DFT results

Ba2VO4 (I4/mmm)
functional: DFT (PBEsol)
magnetization M: 0.11 μB per atom

Co₃Pt₄Cu₅ (P3m1, #156), -0.75% strain applied along the [112̄0] axis
functional: DFT (PBEsol)
magnetization M: 0.47 μB per atom

Ni₃Ag (Pmm2, #25)
functional: PBEsol+SOC
magnetization M: 0.40 μB per atom

Pb₂CuWO₆ (Fm3̄m, #225)
functional: PBEsol+SOC
magnetization M: 0.10 μB per atom

SmRhP (I4₁md, #109)
functional: HSE06 hybrid DFT
magnetization M: 1.71 μB per atom

FeMnNi₃ (Cmcm, #63), under 5 GPa pressure
functional: r2SCAN meta-GGA
magnetization M: 1.78 μB per atom

Pd₂Co₃In₃ (P6̄2m, #189), keeping the Pd₂Au₃In₃ lattice
functional: vdW-DF-C09
magnetization M: 0.62 μB per atom

MnHgF₂ (C2/m, #12), (001) plane strained biaxially by +2%
functional: r2SCAN meta-GGA
magnetization M: 0.00 μB per atom

La2Co2ZnCd (P-3m1), on the lattice of La2Pd2ZnCd
functional: r2SCAN meta-GGA
magnetization M: 0.33 μB per atom

VW₃S₄Te₄ (P3m1, #156)
functional: rVV10
magnetization M: 0.06 μB per atom

SrMnO₃ (R3̄c, #167)
functional: HISS
remark: not the ground state; doubtful
magnetization M: 0.60 μB per atom

Al₂Co₅Ni (I4/mmm, #139)
functional: BEEF-vdW
magnetization M: 0.85 μB per atom

Fe₂CoMn₃ (P2/m, #10), keeping the Fe₂CoPt₃ lattice
functional: optB88-vdW+SOC
magnetization M: 2.82 μB per atom

TaCo (Pm3̄m, #221), (001) plane strained biaxially by -3%
functional: HSE06 hybrid DFT
remark: not the ground state
magnetization M: 0.94 μB per atom

RuAgF₆ (P3̄1c, #163), under 5 GPa pressure
functional: DFT (PBEsol)
magnetization M: 0.38 μB per atom

Cd₂CuC₁₀N₄O₈H₁₄Cl₄ (P1̄, #2)
functional: r2SCAN+rVV10
magnetization M: 0.02 μB per atom

AgNi₂IO₆ (R3, #146), (0001) plane strained biaxially by -1%
functional: r2SCAN meta-GGA
remark: not the ground state
magnetization M: 0.40 μB per atom

ReTe₂Cl₁₂ (P1̄, #2), -1.2% strain applied along the [001] axis
functional: HSE06 hybrid DFT
magnetization M: 0.20 μB per atom

CaTi2O4-type Fe₃O₄, under 15 GPa pressure
functional: r2SCAN meta-GGA
remark: not the ground state
magnetization M: 2.00 μB per atom
experiment: Fe3O4 (magnetite) at ambient pressure: saturation moment per atom = 0.6 μB (extrapolated to 0 K)

HfZrVS₆ (P3m1, #156)
functional: DFT-LDA
magnetization M: 0.11 μB per atom

MnRhPd6 (P4/mmm)
functional: DFT (PBEsol)
remark: doubtful
magnetization M: 0.00 μB per atom

Fe₃NiSi₄ (R3, #146)
functional: rMS-RPBEl
magnetization M: 0.25 μB per atom

wolframite-type FeNbO₄, (001) in-plane biaxial strain of +2%, no out-of-plane cell relaxation
functional: HSE06 hybrid DFT
magnetization M: 0.83 μB per atom

CsCrS₂ (Immm, #71), ferromagnetic configuration
functional: r2SCAN meta-GGA
magnetization M: 0.75 μB per atom

V₂Mn₃Al (Cmmm, #65)
functional: DFT (PBEsol)
remark: doubtful
magnetization M: 0.31 μB per atom

Mo2VTe4 (P-1)
functional: r2SCAN meta-GGA
remark: doubtful
magnetization M: 0.00 μB per atom

CdTiVO₄ (Cm, #8), keeping the MnTiVO₄ lattice
functional: r2SCAN meta-GGA
magnetization M: 0.43 μB per atom

MoSe₂ (R3̄m, #166), keeping the SnSe₂ lattice
functional: PBEsol+SOC
magnetization M: 0.12 μB per atom

CuMoF₆ (P3̄, #147)
functional: N12
magnetization M: 0.29 μB per atom

MnCu₃ (Pm3̄m, #221)
functional: revTPSS
remark: not the ground state
magnetization M: 1.00 μB per atom

Y2TiIrSi2 (P-4m2)
functional: HSE06 hybrid DFT
magnetization M: 0.24 μB per atom

Ti3Cr2C2N3 (I4mm)
functional: DFT (PBEsol)
magnetization M: 0.33 μB per atom